Calculated properties

crystal	symmetry	case	method	remark	result	measured
La₂CaO₂	No. 139	-	r2SCAN	-	magnetization M 0.23 μ_B/atom	-
Li25Zr12CN23	P1	neutral N vacancy, N-rich	r2SCAN	-	formation enthalpy 4.11 eV	-
TaAlN₂	No. 156	(011̄2)-oriented surface	r2SCAN	-	specific surface energy 1.97 J m⁻²	-
Ta3B2	P4/mbm	(111) surface	r2SCAN	-	specific surface energy 3.47 J m⁻²	-
Ba8Ga3	P-1	-	PBEsol	-	compression modulus 16 GPa	-
ThBaP₂	No. 194	-	r2SCAN	-	crystal density 6.00 g/cm3; E_coh 5.28 eV/atom	-
SnZrLi₂S₄	No. 13	-	r²SCAN+D3	-	magnetization M 0.00 μ_B/atom	-
(NH4)2CsAgZn4F12	Pm	-	HSE06	-	calculated band gap 5.31 eV	-
Bi₃YO₆	No. 4	-	r2SCAN	-	magnetization M 0.00 μ_B/atom	-
Nb₇Ba₂O₈S₂	No. 139	-	r2SCAN	-	ΔH_f -2.40 eV/atom	-
Ni₁₂Hf₂P₇	No. 174	-	r2SCAN	-	calculated band gap 0.00 eV	-
D023 Pd₃Mn	No. 139	-	r2SCAN	-	compression modulus 162 GPa	-
Co3Be2Si	P-3m1	-	r2SCAN	-	crystal density 6.80 g/cm3; decomposition energy ΔE_d (compound minus competing phases) -16 meV/atom; E_coh 4.84 eV/atom; total DOS at the Fermi energy 0.24 per eV per atom	-
Cr₂NiO₇	No. 15	-	r²SCAN+U	-	ΔH_f -1.54 eV/atom	-
Cs2S2	Pbam	-	r²SCAN+rVV10	-	magnetization M 0.00 μ_B/atom	-
Au₂Ti₂C	No. 164	-	r2SCAN	-	crystal density 11.32 g/cm3; decomposition energy ΔE_d (compound minus competing phases) 39 meV/atom; E_coh 5.41 eV/atom; total DOS at the Fermi energy 0.43 per eV per atom	-
CsCuMo2O8	P-3	-	r²SCAN+U	-	compression modulus 19 GPa	-
V₂Ca₃O₈	No. 167	ion: Cu, by: interstitial, directions: 1	a search for hops corrected in HSE06 (with a learned potential, which alone relaxed some or all structures)	-	HSE06 migration barrier of interstitial Cu along the lowest-energy path 3.21 eV	-
MgBeSe2	I-42d	-	the study of doping limits (r²SCAN+rVV10, against HSE06's band edges)	-	p-type doping limit above the VBM -0.12 eV; n-type doping limit below the CBM 0.39 eV	-
AlZnMgAgTe₄	No. 82	-	r²SCAN+rVV10	-	shear modulus μ 17 GPa; Young's modulus of elasticity 46 GPa	-
Ba₃O₈	No. 2	-	r2SCAN	-	calculated minimum direct energy gap 0.59 eV	-
BiIn	No. 129	(101)-oriented surface	rev-vdW-DF2	-	specific surface energy 0.42 J m⁻²	-
K4Na14Ba9O18	P-3m1	-	r²SCAN+rVV10	-	compression modulus 52 GPa	-
A15 V3Ge	Pm-3n	-	r2SCAN	-	ΔH_f -0.38 eV/atom	formation enthalpy = -141.2 kJ/mol (cubic, 298 K)
Rh₂BiTe₃	No. 4	(001)-oriented surface	the study of adsorption in BEEF-vdW (on RPBE's structures)	-	BEEF-vdW ensemble uncertainty in the C adsorption energy 0.21 eV; BEEF-vdW uncertainty in the adsorption energy of CH₃ 0.18 eV; BEEF-vdW ensemble spread of the difference between the C* and CH₃* binding energies 0.26 eV	-
Nd₃SbTe₃	No. 198	-	HSE06	4f levels left out	calculated band gap 0.99 eV	-
Ga₂Fe₃	No. 166	(022̄1)-oriented surface	r2SCAN	perhaps lowered by a distortion	specific surface energy 1.58 J m⁻²	-
CaSn₂RuS₆O₂₄	No. 146	-	HSEsol	-	calculated minimum direct energy gap 1.68 eV; calculated electronic band gap E_g with SOC included 1.57 eV; crystal density 3.39 g/cm3; decomposition energy ΔE_d (compound minus competing phases) 10 meV/atom	-
GeS₂	No. 142	-	HSE06	-	calculated band gap 3.53 eV	GeS2 (amorphous, glass): optical gap = 3.2 eV (approximate)
IrGe₂	No. 10	(001)-oriented surface	RPA, on RPBE's structures	-	H adsorption energy (RPA) -0.29 eV	-
Pa₅N₇Te₃	No. 129	-	r2SCAN	-	calculated band gap 0.00 eV	-
Al₃Ga₃Au₄Ag₂O₁₂	No. 12	start: r²SCAN	GW (G₀W₀@r²SCAN)	-	calculated band gap 2.14 eV	-